Computed values

compound  symmetry  system  method  remark  log10 of the equilibrium pairing constant (the pairs' concentration over the product of the lone atoms', all per host atom, in dilute solution at 100 °C)  log10 of the equilibrium pairing constant (the pairs' concentration over the product of the lone atoms', all per host atom, in dilute solution at 400 °C)
Cu (copper)  Fm-3m  interstitial carbon atom paired with a substitutional fluorine atom on the copper site, 108-atom host supercell  RPBE on rescaled r2SCAN geometries  not checked against measurements; only an order of magnitude, with no vibrational entropy  2.6  1.5
Al  Fm-3m  Ti-H pair (Ti on Al's site and interstitial H), 108-site supercell  r²SCAN  not checked against measurements; only an order of magnitude, with no vibrational entropy  5.0  3.2